According to r²SCAN, SnPdSe (space group Pca21) has an absorption of a small sphere in water (400 to 700 nm) of 11 μm²/μm³ and an absorption of a small sphere in water (700 to 1350 nm) of 2.6 μm²/μm³.

At the r2SCAN+rVV10 level, Bi4In2CaSr2 (space group C2/m) shows an absorption of a small sphere in water (400 to 700 nm) of 10 μm²/μm³ and an absorption of a small sphere in water (700 to 1350 nm) of 6.1 μm²/μm³.

According to r²SCAN, NiZr3 (space group Pnma) has an absorption of a small sphere in water (400 to 700 nm) of 14 μm²/μm³ and an absorption of a small sphere in water (700 to 1350 nm) of 4.3 μm²/μm³.

According to r²SCAN, Pt4Y3Ca (space group Pm) has an absorption of a small sphere in water (400 to 700 nm) of 15 μm²/μm³ and an absorption of a small sphere in water (700 to 1350 nm) of 6.9 μm²/μm³.

At the r²SCAN level, Pd7Ge (space group Fm-3m) shows an absorption of a small sphere in water (400 to 700 nm) of 15 μm²/μm³ and an absorption of a small sphere in water (700 to 1350 nm) of 3.3 μm²/μm³.

According to r²SCAN, MgZrTa (space group Cmme) has an absorption of a small sphere in water (400 to 700 nm) of 16 μm²/μm³ and an absorption of a small sphere in water (700 to 1350 nm) of 4.1 μm²/μm³.

At the r²SCAN level, CuRh2Ni5 (space group I4/mmm) shows an absorption of a small sphere in water (400 to 700 nm) of 12 μm²/μm³ and an absorption of a small sphere in water (700 to 1350 nm) of 2.6 μm²/μm³.

At the r²SCAN level, AlV3H3 (space group Pm-3n) shows an absorption of a small sphere in water (400 to 700 nm) of 12 μm²/μm³ and an absorption of a small sphere in water (700 to 1350 nm) of 3.9 μm²/μm³.

At the r²SCAN level, Pt4Ni3Fe (space group I4/mmm) shows an absorption of a small sphere in water (400 to 700 nm) of 11 μm²/μm³ and an absorption of a small sphere in water (700 to 1350 nm) of 3.6 μm²/μm³.

At the r²SCAN level, PtNiY2Si4 (space group Amm2) shows an absorption of a small sphere in water (400 to 700 nm) of 16 μm²/μm³ and an absorption of a small sphere in water (700 to 1350 nm) of 7.0 μm²/μm³.

According to r²SCAN, GaZr (space group I41/amd) has an absorption of a small sphere in water (400 to 700 nm) of 16 μm²/μm³ and an absorption of a small sphere in water (700 to 1350 nm) of 6.2 μm²/μm³.

According to r²SCAN, Hf2Ni3Ag (space group P4mm) has an absorption of a small sphere in water (400 to 700 nm) of 9.2 μm²/μm³ and an absorption of a small sphere in water (700 to 1350 nm) of 7.7 μm²/μm³.

At the r²SCAN level, AgRuLa2 (space group Fm-3m) shows an absorption of a small sphere in water (400 to 700 nm) of 14 μm²/μm³ and an absorption of a small sphere in water (700 to 1350 nm) of 5.2 μm²/μm³.

At the r²SCAN level, AcIr3Ge2 (space group P6/mmm) shows an absorption of a small sphere in water (400 to 700 nm) of 20 μm²/μm³ and an absorption of a small sphere in water (700 to 1350 nm) of 2.8 μm²/μm³.

At the r²SCAN level, Dy3Cu4Sn4 (space group Immm) shows an absorption of a small sphere in water (400 to 700 nm) of 12 μm²/μm³ and an absorption of a small sphere in water (700 to 1350 nm) of 4.9 μm²/μm³.

According to r²SCAN, Cu4Mg8La (space group I4/mmm) has an absorption of a small sphere in water (400 to 700 nm) of 19 μm²/μm³ and an absorption of a small sphere in water (700 to 1350 nm) of 3.9 μm²/μm³.

At the r²SCAN level, Ga5PdSc6 (space group Cmmm) shows an absorption of a small sphere in water (400 to 700 nm) of 15 μm²/μm³ and an absorption of a small sphere in water (700 to 1350 nm) of 4.6 μm²/μm³.

According to r²SCAN, Ga3Sm5 (space group P4/ncc) has an absorption of a small sphere in water (400 to 700 nm) of 22 μm²/μm³ and an absorption of a small sphere in water (700 to 1350 nm) of 4.9 μm²/μm³.

At the r2SCAN+rVV10 level, Y2La3Se6 (space group R-3m) shows an absorption of a small sphere in water (400 to 700 nm) of 10 μm²/μm³ and an absorption of a small sphere in water (700 to 1350 nm) of 24 μm²/μm³.

According to r²SCAN, Sc2AuSe (space group R-3m) has an absorption of a small sphere in water (400 to 700 nm) of 25 μm²/μm³ and an absorption of a small sphere in water (700 to 1350 nm) of 8.5 μm²/μm³.

According to r²SCAN, CuMg5 (space group P4/mmm) has an absorption of a small sphere in water (400 to 700 nm) of 5.8 μm²/μm³ and an absorption of a small sphere in water (700 to 1350 nm) of 1.5 μm²/μm³.

At the r²SCAN level, Ir3RuLa2Si4 (space group P-4m2) shows an absorption of a small sphere in water (400 to 700 nm) of 16 μm²/μm³ and an absorption of a small sphere in water (700 to 1350 nm) of 6.4 μm²/μm³.

According to r²SCAN, Rh8Pt2Sn (space group C2/m) has an absorption of a small sphere in water (400 to 700 nm) of 9.0 μm²/μm³ and an absorption of a small sphere in water (700 to 1350 nm) of 1.8 μm²/μm³.

According to r²SCAN, TaPdGa (space group I4mm) has an absorption of a small sphere in water (400 to 700 nm) of 12 μm²/μm³ and an absorption of a small sphere in water (700 to 1350 nm) of 4.4 μm²/μm³.

According to r²SCAN, Sn6Pd4Ca (space group I-42m) has an absorption of a small sphere in water (400 to 700 nm) of 17 μm²/μm³ and an absorption of a small sphere in water (700 to 1350 nm) of 5.2 μm²/μm³.

At the r²SCAN level, In5NiLa (space group P4/mmm) shows an absorption of a small sphere in water (400 to 700 nm) of 14 μm²/μm³ and an absorption of a small sphere in water (700 to 1350 nm) of 4.3 μm²/μm³.

At the r²SCAN level, GaNi7Ge2 (space group I4/mmm) shows an absorption of a small sphere in water (400 to 700 nm) of 21 μm²/μm³ and an absorption of a small sphere in water (700 to 1350 nm) of 4.0 μm²/μm³.

According to r²SCAN, Zn7Ag (space group Fm-3m) has an absorption of a small sphere in water (400 to 700 nm) of 6.5 μm²/μm³ and an absorption of a small sphere in water (700 to 1350 nm) of 0.91 μm²/μm³.

According to r²SCAN, Pd9Sb2Te (space group P4/mmm) has an absorption of a small sphere in water (400 to 700 nm) of 15 μm²/μm³ and an absorption of a small sphere in water (700 to 1350 nm) of 4.6 μm²/μm³.

At the r²SCAN level, AlIr2TaCa (space group I-4m2) shows an absorption of a small sphere in water (400 to 700 nm) of 15 μm²/μm³ and an absorption of a small sphere in water (700 to 1350 nm) of 7.2 μm²/μm³.

At the r²SCAN level, AlRh2Sc (space group P4/mmm) shows an absorption of a small sphere in water (400 to 700 nm) of 16 μm²/μm³ and an absorption of a small sphere in water (700 to 1350 nm) of 6.2 μm²/μm³.

At the r²SCAN level, Ni2CaB (space group P6222) shows an absorption of a small sphere in water (400 to 700 nm) of 20 μm²/μm³ and an absorption of a small sphere in water (700 to 1350 nm) of 4.5 μm²/μm³.